1. GdNi₉Al₂ [R3̄m, #166]: PBE+U energy of formation -0.3 eV/atom
2. SnGeN₂ [Ima2, #46], -1.5% biaxial strain in the (010) plane: PBEsol mean electron mass 0.27 m_e
3. Hg2STe [Cm]: r²SCAN (remark: doubtful) energy of formation -0.2 eV/atom
4. SnC₃Si [R3m, #160]: LDA hole mass (harmonic mean over directions) 0.392 m_e